At the DFT-r2SCAN level, Rh₃ZnB [Pm3̄m] shows a magnetization M of 0.00 μB per atom.
According to DFT-PBEsol, ScIr₂Si₂ [I4/mmm] has a magnetization M of 0.00 μB per atom.
According to DFT-r2SCAN, B1 RbF has a magnetization M of 0.00 μB per atom.
At the r2SCAN+rVV10 level, CsPaO₃ [R3̄] shows a magnetization M of 0.00 μB per atom.
At the DFT-r2SCAN level, ScS [P6₃/mmc] shows a magnetization M of 0.00 μB per atom.
At the DFT-r2SCAN level, ordered Ba₀.₅Sr₀.₅TiO₃ [I4mm] shows a magnetization M of 0.00 μB per atom.
According to HSE06+D3, orthorhombic ZnGeN₂ has a magnetization M of 0.00 μB per atom.
At the DFT-PBE level, NbCuGa₂ [P4/mmm] shows a magnetization M of 0.00 μB per atom.
At the DFT-r2SCAN level, SiP₂O₇ [P6₃/m] shows a magnetization M of 0.00 μB per atom.
According to DFT-r2SCAN, LuIr3B4 [P63/m] has a magnetization M of 0.00 μB per atom.
According to DFT-r2SCAN, KNaLaNbO₅ [P4/nmm] has a magnetization M of 0.00 μB per atom.
At the r2SCAN+rVV10 level, Ag₂PdCl₄ [Cmce] shows a magnetization M of 0.00 μB per atom.
According to DFT-r2SCAN, Gd2Ni2Pb [Cmmm] has a magnetization M of 0.00 μB per atom.
According to DFT-r2SCAN, MgCuAu₄Zn₄ [R3̄m] has a magnetization M of 0.00 μB per atom.
At the HSE06+D3 level, PbMg(BO₃)₂ [R3̄] shows a magnetization M of 0.00 μB per atom.
According to DFT-r2SCAN, LuOsGe [P-62m] has a magnetization M of 0.00 μB per atom.
According to DFT-r2SCAN, Zn₃(AsO₄)₂ [P3̄] has a magnetization M of 0.00 μB per atom.
At the r2SCAN+rVV10 level, La2C2O [P4/nmm] shows a magnetization M of 0.00 μB per atom.
At the DFT-r2SCAN level, Li6CaCeN4 [P2/m] shows a magnetization M of 0.00 μB per atom.
At the DFT-r2SCAN level, Sr₁₃Ti₁₂GeO₃₉ [R3̄] shows a magnetization M of 0.00 μB per atom.
According to DFT-r2SCAN, ordered ZrIn₀.₅Ga₂.₅ [I4/mmm] has a magnetization M of 0.00 μB per atom.
At the DFT-r2SCAN level, ErRhGe [Pnma] (remark: 4f moments left out) shows a magnetization M of 0.00 μB per atom.
At the DFT-r2SCAN level, LuMo6Se8 [R-3] shows a magnetization M of 0.00 μB per atom.
According to r2SCAN+rVV10, TlPb2Cl2F5 [R3m] has a magnetization M of 0.00 μB per atom.